First-principles data

fcc Cu(111)/cubic Li<sub>3</sub>Sb(111) junction by r2SCAN+rVV10 => shortest film–substrate distance 2.32 Å, interface dipole Δ 2.34 eV
orthorhombic RbO(001)/cubic InP(110) junction by r2SCAN+rVV10 => interfacial work of separation 0.360 J/m², shortest film–substrate distance 3.49 Å, interface dipole Δ -2.64 eV